r²SCAN gives Eu<sub>2</sub>Ir<sub>3</sub>Rh (space group R-3m, no. 166) a magnetic moment of 2.06 μB per atom.
r²SCAN predicts that MgRu<sub>2</sub>Sn (space group P4/mmm, no. 123) has a quadrupole coupling size (Ru) of 11.9 MHz, a highest NQR line (Ru) of 3.49 MHz, a field gradient Vzz (Sn) of 7.40 ×10²¹ V/m² and a field gradient's asymmetry (Sn) of 0.00.
r²SCAN gives Ba<sub>2</sub>In<sub>2</sub>Zn<sub>3</sub> (space group C2/m, no. 12) an absorption of a small sphere in water (400 to 700 nm) of 18 μm²/μm³ and an absorption of a small sphere in water (700 to 1350 nm) of 6.4 μm²/μm³.
r²SCAN gives As<sub>2</sub>Cu<sub>2</sub>U (space group P-3m1, no. 164) a states at the Fermi level per eV per atom of its element (U 6d) of 0.17, a states at the Fermi level per eV per atom of its element (U 5f) of 1.21, a states at the Fermi level per eV per atom of its element (Cu 3d) of 0.086, a states at the Fermi level per eV per atom of its element (As 4s) of 0.008 and a states at the Fermi level per eV per atom of its element (As 4p) of 0.14.
r2SCAN+rVV10 gives As<sub>3</sub>SnTe<sub>4</sub>Y<sub>8</sub> (space group R-3m, no. 166) a states at the Fermi level per eV per atom of its element (Y 4d) of 0.60, a states at the Fermi level per eV per atom of its element (Sn 5s) of 0.003, a states at the Fermi level per eV per atom of its element (Sn 5p) of 0.13, a states at the Fermi level per eV per atom of its element (As 4s) of 0.004, a states at the Fermi level per eV per atom of its element (As 4p) of 0.065 and a states at the Fermi level per eV per atom of its element (Te 5s) of 0.004.
r2SCAN+rVV10 shifted to the HSE06 gap predicts that BaSnTe<sub>4</sub>Tl<sub>2</sub> (space group I-42m, no. 121) has a refractive index at 589 nm (across c) of 3.56 and a refractive index at 589 nm (along c) of 3.94.
r²SCAN predicts that Ca4Au3Ge (space group Pmm2) has a volume of 25.1 Å³ per atom.
r2SCAN with spin–orbit coupling gives Cd<sub>5</sub>Cl<sub>6</sub>MgP<sub>2</sub> (space group P-3m1, no. 164) a valence spin splitting of 0.00 meV, a valence spin splitting coefficient α of 0.00 eV Å, a conduction spin splitting of 0.00 meV and a conduction spin splitting coefficient α of 0.00 eV Å.